## silanol-terminated SiO2 (α-cristobalite, (101) face) with 4.9 single ≡Si–OH sites per nm², N atom (in C12H31AlN3; bonded to H, 2 C and Al; donating an H bond to O) of reacted Al(NEt2)3 (turned into C12H31AlN3 (with H from the slab, on O)), surface coverage 0.61 nm⁻²
r²SCAN ΔSCF on r²SCAN+rVV10 geometries results
remark: not checked against measurements; other products may be lower
core-level N 1s binding-energy shift (relative to N bonded to 2 C and Al in gaseous Al(NEt2)3): 2.96 eV
initial-state part of the N 1s shift (relative to N bonded to 2 C and Al in gaseous Al(NEt2)3): 3.23 eV
final-state (screening) part of the N 1s shift (relative to N bonded to 2 C and Al in gaseous Al(NEt2)3): -0.27 eV

## clean (111) facet of Cu, (cyclopentadienyl)tris(dimethylamido)hafnium adsorbed on a full inhibitor layer of iodoethane (bound by EtI → C2H5* + I*; 2.7 per nm²), 10 Pa gas pressure, 1.48 nm² cell
transition-state theory on optB88-vdW//r²SCAN+rVV10 results
remark: not checked against measurements; with estimated vibrations
log10 of the equilibrium fractional coverage by the intact molecule, ignoring reactions (250 °C): -6.9

## isolated system of one neutral oxygen atom and one neutral cesium atom, lowest potential curve found, separated-atom asymptote set to zero
scalar-relativistic LDA results
remark: not checked against measurements
interaction energy (0.5 Å apart): 861.2 eV
interaction energy (0.6 Å apart): 490.9 eV
interaction energy (0.7 Å apart): 298.4 eV
interaction energy (0.8 Å apart): 186.4 eV
interaction energy (0.9 Å apart): 114.3 eV
interaction energy (1 Å apart): 68.01 eV

## monoclinic indium gallium zinc oxide (InGaZnO4) (P2/m, #10), Mn substituting for Ga (Mn_Ga), Ga and Zn ordered in rows, charge +2, spin 1, about Cs symmetry, nucleus: In with 6 O at 2.13 to 2.28 Å, 3.61 Å from the atom with the most spin, mean of 2 alike
PBEsol on HSE06 geometries results
net spin on the atom (in its Voronoi cell): 0.004 electrons